{"formula": "HgZnSeS", "sg": "R3m", "xc": "Boltzmann equation in r2SCAN+rVV10", "fraction of the phonon thermal conductivity carried by interband tunneling at 300 K (r2SCAN BTE) [%]": 4.89, "ratio of maximum to minimum directional lattice thermal conductivity at 300 K from the Boltzmann transport equation with the r2SCAN functional": 2.10, "lattice contribution to the thermal conductivity along the least conducting axis at 300 K, calculated by solving the BTE with the r²SCAN functional [W m-1 K-1]": 0.98, "mean phonon Γ/ω at 300 K (r2SCAN BTE) [%]": 5.35, "average lattice thermal conductivity at 300 K from the Boltzmann transport equation with r2SCAN [W m-1 K-1]": 1.70}
{"formula": "InGaAlSb3", "sg": "Imm2", "xc": "Boltzmann equation in r2SCAN+rVV10", "fraction of the phonon thermal conductivity carried by interband tunneling at 300 K (r2SCAN BTE) [%]": 0.27, "ratio of maximum to minimum directional lattice thermal conductivity at 300 K from the Boltzmann transport equation with the r2SCAN functional": 1.65, "lattice contribution to the thermal conductivity along the least conducting axis at 300 K, calculated by solving the BTE with the r²SCAN functional [W m-1 K-1]": 10.39, "mean phonon Γ/ω at 300 K (r2SCAN BTE) [%]": 0.57, "isotropically averaged lattice contribution to the thermal conductivity at 300 K (vdW-corrected r2SCAN) [W m-1 K-1]": 14.8}